Relaxed structures from a DFT study of the aqueous cleavage of the Si-N bond of Si(NH2)2(OH)-NHSiH3 (a cluster model of silicon nitride) by HF2⁻; 2 further explicit waters

They can include metastable forms and fragments. Learned potentials proposed many of the starting structures.

The reactants' complex (2 F, 14 H, 3 N, 3 O and 2 Si atoms, charge -1, singlet), relaxed in B3LYP-D4 in a continuum of water:
24
pbc="F F F"
N -1.365 1.876 -1.622
Si -0.423 0.752 -0.779
N 0.668 1.616 0.431
O 0.603 0.033 -1.797
N -1.404 -0.237 0.193
Si -3.12 -0.473 0.155
F 1.694 -2.071 -1.115
F 1.928 0.039 2.068
O 3.649 -0.781 0.197
O 0.636 -2.161 1.357
H -2.021 2.492 -1.147
H -1.031 2.286 -2.492
H 1.39 2.175 -0.038
H 0.135 2.269 1.018
H 1.059 -0.855 -1.533
H -0.882 -0.926 0.756
H -3.483 -1.326 1.313
H -3.83 0.826 0.257
H -3.595 -1.141 -1.086
H 1.185 0.955 1.11
H 3.089 -0.442 0.937
H 3.004 -1.295 -0.344
H 0.999 -2.237 0.441
H 1.115 -1.374 1.72

The products' complex (2 F, 14 H, 3 N, 3 O and 2 Si atoms, charge -1, singlet), relaxed in B3LYP-D4 in a continuum of water:
24
pbc="F F F"
N 0.931 1.381 1.705
Si 0.979 -0.334 1.83
N -0.883 -0.395 1.16
O 0.386 -1.127 3.201
N -1.117 1.098 -1.477
Si 0.338 1.877 -2
F -0.472 -2.724 -0.396
F 2.576 -0.267 2.475
O 1.472 -1.331 0.585
O -1.469 -1.743 -2.527
H 1.752 1.95 1.887
H 0.19 1.907 1.256
H 0.756 -1.871 0.148
H -1.007 0.202 0.32
H 1.076 -1.306 3.855
H -1.57 -0.102 1.859
H 0.333 2.325 -3.423
H 1.46 0.922 -1.838
H 0.563 3.08 -1.161
H -1.117 -1.349 0.852
H -1.963 1.669 -1.452
H -1.329 0.193 -1.919
H -1.056 -2.151 -1.702
H -0.83 -1.906 -3.235

An intermediate (2 F, 14 H, 3 N, 3 O and 2 Si atoms, charge -1, singlet), relaxed in B3LYP-D4 in a continuum of water:
24
pbc="F F F"
N -0.547 1.673 -1.037
Si -0.219 0.712 0.387
N -0.52 -0.94 -0.756
O 1.363 0.228 0.613
N -1.443 0.146 1.484
Si -1.993 0.969 2.897
F 0.017 2.112 1.36
F 2.234 -1.058 -1.511
O 2.25 -3.578 -0.902
O 1.786 1.282 -2.704
H -1.209 1.324 -1.728
H -0.731 2.661 -0.873
H -1.39 -0.93 -1.297
H 0.267 -1.06 -1.41
H 1.759 -0.307 -0.121
H -0.538 -1.791 -0.187
H -0.94 1.162 3.93
H -3.059 0.124 3.503
H -2.587 2.304 2.621
H -1.911 -0.737 1.294
H 2.122 -3.61 0.057
H 2.253 -2.606 -1.127
H 2.036 0.398 -2.338
H 1 1.526 -2.156

An intermediate (2 F, 14 H, 3 N, 3 O and 2 Si atoms, charge -1, singlet), relaxed in B3LYP-D4 in a continuum of water:
24
pbc="F F F"
N -1.966 -0.837 1.091
Si -0.274 -0.792 0.901
N -0.076 -2.074 2.401
O 0.801 0.185 1.668
N -0.422 0.346 -0.661
Si -0.159 -0.34 -2.281
F -2.866 1.256 -0.679
F 0.449 -1.968 -0.024
O 1.493 2.202 0.29
O 2.435 2.289 -2.147
H -2.441 -1.3 1.86
H -2.566 -0.188 0.573
H 0.908 -2.323 2.539
H -0.584 -2.952 2.254
H 1.097 1.045 1.171
H -1.405 0.785 -0.671
H -0.488 0.704 -3.28
H 1.251 -0.749 -2.446
H -1.071 -1.49 -2.461
H -0.404 -1.685 3.291
H 1.102 3.04 0.574
H 0.237 1.147 -0.5
H 2.869 1.433 -2.27
H 2.082 2.267 -1.195

An intermediate (2 F, 14 H, 3 N, 3 O and 2 Si atoms, charge -1, singlet), relaxed in B3LYP-D4 in a continuum of water:
24
pbc="F F F"
N 1.476 1.587 1.019
Si 1.498 0.126 0.059
N 0.696 0.04 -1.467
O 2.144 -1.28 0.734
N -0.23 -0.448 0.939
Si -0.643 -2.189 0.865
F 2.993 0.544 -0.684
F -2.225 0.938 -0.307
O -2.887 -0.88 -2.013
O -0.718 3.095 -0.123
H 2.345 2.12 1.034
H 1.083 1.571 1.958
H -0.309 0.171 -1.539
H 1.169 0.423 -2.28
H 3.069 -1.43 0.491
H -0.196 -0.173 1.927
H 0.035 -2.886 1.976
H -0.258 -2.741 -0.446
H -2.111 -2.313 1.039
H -1.013 0.118 0.525
H -2.628 -0.166 -1.361
H -2.046 -1.222 -2.349
H -1.34 2.33 -0.231
H 0.094 2.665 0.24
